Computed values

When RhPtPd4 (C2/m) is calculated with DFT-HSE06, the DOS within ~0.4 eV of E_F is 1.247 states/eV per atom.

We ran DFT-PBEsol on neutral antisite magnesium on the rhodium sublattice (next to 2 In and 6 Mg) in orthorhombic InRh3Mg2 (Cmmm) (54-atom cell) and found that its DOS within ~0.4 eV of E_F is 0.431 states/eV per atom.

We ran DFT-r2SCAN on a sheet of TaHfS2TeSe and found that its DOS within ~0.4 eV of E_F is 0.370 states/eV per atom and its mixing energy relative to isostructural HfTaS2Se2 and HfTaS2Te2 sheets is 0.766 meV/atom.

When a zirconium dopant on a niobium site in triclinic Ru5Nb2Ti3 (P-1) (1 in 6) is calculated with DFT-PBEsol, the DOS within ~0.4 eV of E_F is 0.601 states/eV per atom.

We ran DFT-PBEsol on a neutral missing yttrium atom in tetragonal Ga2CuRh4Y (P4/mmm) (32-atom cell) and found that its DOS within ~0.4 eV of E_F is 0.682 states/eV per atom.

We ran DFT-r2SCAN on CdHgZn2Sn4Sb8 (C2) and found that its DOS within ~0.4 eV of E_F is 0.148 states/eV per atom and its mixing energy relative to HgZnSn2Sb4 and CdZnSn2Sb4 in the Ama2 structure is 0.293 meV/atom.

We ran DFT-PBEsol on an arsenic dopant on a tin site in tetragonal SnCuPd2 (P4/mmm) (1 in 8) and found that its DOS within ~0.4 eV of E_F is 0.500 states/eV per atom.

We ran SCAN on Ga substituting for Al (6-fold site) in Pt2Al3 (P-3m1) (1 in 27) and found that its DOS within ~0.4 eV of E_F is 0.181 states/eV per atom.

We ran mBEEF on tetragonal NiCuSrP2 (I-4m2) and found that its DOS within ~0.4 eV of E_F is 0.319 states/eV per atom.

We ran AM05 on a neutral N interstitial in Ta2Nb2VN5 (P-6m2) (40-atom cell) and found that its DOS within ~0.4 eV of E_F is 0.176 states/eV per atom.

We ran optB88-vdW on Mn substituting for Fe in Fe2AlB2 (Cmmm) (1 in 10) and found that its DOS within ~0.4 eV of E_F is 0.509 states/eV per atom, its spin polarization near E_F is 2.34 %, its total spin magnetic moment of the cell is 10.81 μB and its largest single-site spin moment (m_max) is 1.198 μB.

We ran DFT-r2SCAN on Sn3Si8C3 (Cm) and found that its DOS within ~0.4 eV of E_F is 0.166 states/eV per atom.